DFT results

Within DFT-PBEsol, TaAsTe(100) surface (space group Immm) (7.1 Å thick layer) is found to have a calculated band-gap energy of 0.00 eV. Within DFT-HSE06, MgAcReO6(11-20) surface (space group P312) (5.2 Å thick layer) is found to have a calculated band-gap energy of 2.85 eV. Within HSE03, Li3NbO4 (space group C2/m) is found to have a calculated band-gap energy of 3.54 eV. A (001) film of Zr3Sn (about 10 Å thick, with Ge for the outermost Sn) was studied in DFT-HSE06, where its calculated band-gap energy equals 0.00 eV. Co4Pt4Ni(110) surface (space group I4/mmm) (11.2 Å thick layer) was studied in DFT-HSE06, where its calculated band-gap energy equals 0.00 eV. In experiments on AlN (phase not stated), the band gap is 6.2 eV (extrapolated to 0 K, Varshni fit). Within DFT-r2SCAN, AlN (space group Fm-3m) is found to have a calculated band-gap energy of 5.56 eV. In the lab, K2Ag2GeSe4 (orthorhombic) shows a band gap of 2.0 eV. Within rSCAN, K2Ag2GeSe4 (space group Fddd) is found to have a calculated band-gap energy of 1.58 eV. CrCo3S4 (space group P-43m) was studied in DFT-PBEsol, where its calculated band-gap energy equals 0.00 eV. Within DFT-HSE06, MgCd4BeS3Te3 (space group Cm) is found to have a calculated band-gap energy of 1.83 eV. Within DFT-PBEsol, SrCa2N2 (space group P-3m1) is found to have a calculated band-gap energy of 1.65 eV. Sc8Sn2Se3S3 (space group C2/m) was studied in HISS, where its calculated band-gap energy equals 0.00 eV. Within DFT-HSE06, Cd2Zn3S2Te3(11-20) surface (space group R3m) (8.4 Å thick layer) is found to have a calculated band-gap energy of 2.39 eV.